DFT-PBEsol run on Ge₃PbSi₃Sn (#6) finished: lowest optical phonon at the zone centre (negative if imaginary) = 37.37 cm⁻¹
WC run on Sb4GaNAs4 (I-4) finished: density of states within about 0.2 eV of the Fermi level = 0.159 states/eV per atom